DFT results

At the r²SCAN level, Re25Ge4 (No. 217) shows an E_f of 0.14 eV atom⁻¹.
At the r2SCAN+rVV10 level, CsW2O6F (C2) shows an E_f of -2.52 eV atom⁻¹.
According to rev-vdW-DF2, SrIrSn2 (No. 63) has an E_f of -0.57 eV atom⁻¹.
At the r²SCAN level, Pt2CuB (No. 62) shows an E_f of -0.24 eV atom⁻¹.